formula  case  method  remark  thermodynamic energy threshold E$_{thr}$ at 0 K [eV]
the gas-phase dissociative ionization e⁻ + MoCpH → MoH + Cp⁺ + 2 e⁻  -  r²SCAN-D4//ωB97X-D3(BJ)  not checked against measurements; a ground state's spin is unsure  10.97
gas-phase reaction e + HfF(OH)$_{3}$ → OH⁺ + HfF(OH)$_{2}$ + 2e  -  ωB97M-V//ωB97X-D3(BJ)  not checked against measurements  18.69
gas-phase dissociative electron attachment e⁻ + HfF4(OMe2) → HfF4⁻ + Me2O  -  ωB97M-V//ωB97X-D3(BJ)  not checked against measurements  0.55
gas-phase dissociative ionization e⁻ + GaCl2(OtBu) → GaCl2⁺ + OtBu + 2 e⁻  -  PBE0-D3(BJ)//ωB97X-D3(BJ)  not checked against measurements  11.73
the gas-phase dissociative electron attachment e⁻ + WF5(NH2) → WF4(NH2) + F⁻  -  r²SCAN-D4//ωB97X-D3(BJ)  not checked against measurements  1.45
the gas-phase dissociative ionization e⁻ + ScCl2(SH) → ScCl(SH) + Cl⁺ + 2 e⁻  -  ωB97M-V//ωB97X-D3(BJ)  not checked against measurements  18.11
SiH$_{3}$O⁻ + GeCl$_{3}$ fragmentation channel in DEA to gaseous GeCl$_{3}$(OSiH$_{3}$)  -  ωB97M-V//ωB97X-D3(BJ)  not checked against measurements  1.11
the gas-phase dissociative electron attachment e⁻ + PH2(OMe) → PH2 + OCH3⁻  -  B2GP-PLYP-D3(BJ)//ωB97X-D3(BJ)  not checked against measurements  1.83
gas-phase ion-pair formation e⁻ + AlCl2(StBu) → AlCl(StBu)⁺ (rearranged) + Cl⁻ + e⁻  -  B2GP-PLYP-D3(BJ)//ωB97X-D3(BJ)  not checked against measurements  8.07
PdS(g) + e⁻ → Pd(g) + S⁻(g)  -  PBE0-D3(BJ)//ωB97X-D3(BJ)  not checked against measurements  0.68
gas-phase dissociative ionization e⁻ + Ru(C4H6)(CO) → Ru(CO)⁺ + 1,3-C4H6 + 2 e⁻  ligand: butadiene  CCSD(T)//ωB97X-D3(BJ)  not checked against measurements; a large triples correction  10.30
gas-phase dissociative ionization e⁻ + Si(iPr)Cl2 → SiCl2⁺ + iPr + 2 e⁻  -  r²SCAN-D4//ωB97X-D3(BJ)  not checked against measurements  11.12
gas-phase ion-pair dissociation e⁻ + RhFCl → RhF⁺ + Cl⁻ + e⁻  -  CCSD(T)//ωB97X-D3(BJ)  not checked against measurements  9.15
gas-phase reaction e + PdO(OH) → OH⁺ + PdO + 2e  -  CCSD(T)//ωB97X-D3(BJ)  not checked against measurements  15.79
gas-phase electron-impact dissociative ionization C$_{2}$H$_{2}$ + e⁻ → H⁺ + C$_{2}$H + 2e⁻  parent molecule: acetylene  r²SCAN-D4//ωB97X-D3(BJ)  -  19.16
gas-phase electron-impact dissociative ionization GeH$_{2}$(SiH$_{3}$) + e⁻ → H⁺ + GeH(SiH$_{3}$) + 2e⁻  -  B2GP-PLYP-D3(BJ)//ωB97X-D3(BJ)  not checked against measurements  16.11
gas-phase dissociative electron attachment e⁻ + ScEtCl2 → ScCl2 + C2H5⁻  -  r²SCAN-D4//ωB97X-D3(BJ)  not checked against measurements  3.26
gas-phase reaction e + ScCl$_{2}$(NCO) → NCO⁺ + ScCl$_{2}$ + 2e  -  CCSD(T)//ωB97X-D3(BJ)  not checked against measurements  17.29
dissociative electron attachment to gas-phase TaCl$_{3}$(OH) yielding Cl⁻ and TaCl$_{2}$(OH)  -  ωB97M-V//ωB97X-D3(BJ)  not checked against measurements; a ground state's spin is unsure; spin-contaminated  0.62
gas-phase ion-pair formation e⁻ + SiH(NMe2) → SiH⁺ + NMe2⁻ + e⁻  -  PBE0-D3(BJ)//ωB97X-D3(BJ)  not checked against measurements  11.62
gas-phase dissociative electron attachment e⁻ + SiMe2(OSiH3) → SiMe(OSiH3) + CH3⁻  -  B2GP-PLYP-D3(BJ)//ωB97X-D3(BJ)  not checked against measurements  2.35
gas-phase ion-pair dissociation e⁻ + WFCl$_{3}$ → WCl$_{3}$⁺ + F⁻ + e⁻  -  PBE0-D3(BJ)//ωB97X-D3(BJ)  not checked against measurements; a ground state's spin is unsure  9.99
gas-phase dissociative electron attachment e⁻ + GeMe3Br → GeMe3⁻ + Br  -  ωB97M-V//ωB97X-D3(BJ)  not checked against measurements  2.60
the gas-phase dissociative electron attachment e⁻ + PtOF2 → PtOF⁻ + F  -  PBE0-D3(BJ)//ωB97X-D3(BJ)  not checked against measurements  -0.87
gas-phase dissociative ionization e⁻ + BCl3(PMe3) → BCl2(PMe3)⁺ + Cl + 2 e⁻  -  PBE0-D3(BJ)//ωB97X-D3(BJ)  not checked against measurements  10.00
ZnCl + rearranged NC$_{4}$H$_{8}$⁺ + 2e⁻ channel in the electron ionization of gas-phase ZnCl(NC$_{4}$H$_{8}$)  ligand: pyrrolidino  PBE0-D3(BJ)//ωB97X-D3(BJ)  not checked against measurements  7.93
gas-phase dissociative electron attachment e⁻ + PhCOOH → C7H5O2 (SMILES [O]C(=O)c1ccccc1) + H⁻  parent molecule: benzoic acid  CCSD(T)//ωB97X-D3(BJ)  not checked against measurements  3.95
the gas-phase dissociative electron attachment e⁻ + SnCl2(NHMe2) → SnCl2⁻ + HNMe2  -  B2GP-PLYP-D3(BJ)//ωB97X-D3(BJ)  not checked against measurements  -0.36
Br-loss channel forming AlF$_{2}$⁻ in DEA to gaseous AlF$_{2}$Br  -  r²SCAN-D4//ωB97X-D3(BJ)  not checked against measurements  2.45
the gas-phase dissociative electron attachment e⁻ + SiF3(hfac) → SiF2(hfac) + F⁻  hfac: hexafluoroacetylacetonato  ωB97M-V//ωB97X-D3(BJ)  not checked against measurements  1.12
gas-phase dissociative electron attachment e⁻ + ZnHMe → ZnMe + H⁻  -  PBE0-D3(BJ)//ωB97X-D3(BJ)  not checked against measurements  2.64
CF$_{3}$CF$_{2}$CH$_{2}$⁺ (isomerized) + OH + 2e⁻ channel in electron-impact ionization of gas-phase C$_{2}$F$_{5}$CH$_{2}$OH  parent molecule: 2,2,3,3,3-pentafluoro-1-propanol  ωB97M-V//ωB97X-D3(BJ)  -  12.03